{"formula": "monoclinic HfO2", "sg": "P21/c", "case": "W on Hf's site next to a vacancy of Hf, charge -1, spin 1/2, about C1 symmetry", "xc": "PBEsol on HSE06 geometries", "remark": "this charge is never the stable one", "sum of Hf atomic spin populations [electrons]": -0.02, "sum of O atomic spin populations [electrons]": 1.02, "sum of W atomic spin populations [electrons]": 0.00}
{"formula": "ZrHfO4", "sg": "Pc", "case": "O–W defect pair (O_{i}–W_{Hf}), polar orthorhombic structure, Hf and Zr in alternate (001) atomic planes, charge -2, spin quantum number 1, close to C1 point symmetry", "xc": "HSE", "sum of Hf atomic spin populations [electrons]": 0.02, "sum of O atomic spin populations [electrons]": 0.40, "sum of W atomic spin populations [electrons]": 1.53, "sum of Zr atomic spin populations [electrons]": 0.04}